DFT results

[optB86b-vdW] PtCuCr6 [P-4m2, No. 115], (2+2) SL (remark: doubtful: it includes the strain energy of another functional's geometry): ΔH_f = 0.11 eV/atom
[hybrid DFT (HSE06)] AlScAg2O4 [P2/m, No. 10], (3+3) SL: ΔH_f = -2.18 eV/atom
[DFT (LDA)] BiZn2CdSb [P3m1, No. 156], (3+3) SL (remark: doubtful: it includes the strain energy of another functional's geometry): ΔH_f = 0.22 eV/atom
[DFT (r2SCAN)] CuAlPt2W2 [P21/m, No. 11], (2+2) SL: ΔH_f = -0.28 eV/atom
[DFT-PBEsol] Sc4Hf2TlIn [P4/mmm], 1 + 1 superlattice: ΔH_f = -0.22 eV/atom
[SevenNet-0 (machine-learned potential)] CrIr3 [Pm-3m]: ΔH_f = -0.26 eV/atom
[DFT-PBEsol] Pb4SrBa [P21/m, No. 11], (2+2) SL: ΔH_f = -0.46 eV/atom
[DFT (r2SCAN)] Sc4SbAsS2 [R-3m], 2 + 2 superlattice: ΔH_f = -1.74 eV/atom
[SOGGA] In3AgAs2Se2 [P-4m2, No. 115]: ΔH_f = -0.23 eV/atom
[DFT (r2SCAN)] HgAuAgLi2Hf [Pc, No. 7], (2+2) SL: ΔH_f = -0.18 eV/atom
[DFT (r2SCAN)] Cu2SrBaSi4 [C2/m, No. 12], (2+2) SL: ΔH_f = -0.32 eV/atom
[DFT (LDA)] MgGeSb2 [I-42d] (remark: doubtful: it includes the strain energy of another functional's geometry): ΔH_f = -0.04 eV/atom